DFT results

r²SCAN run on Li₂LaTbO₂Se₂ (P4mm, tetragonal) finished: electron effective mass mn* (density of states) = 1.7 m₀, effective conduction band density of states (300 K) = 5.8e+19 cm^-3, E_CB2 − E_CB1 = 0.44 eV, hole eff. mass = 0.79 m₀, hole density-of-states effective mass = 3.0 m₀, Nv at 300 K = 1.3e+20 cm^-3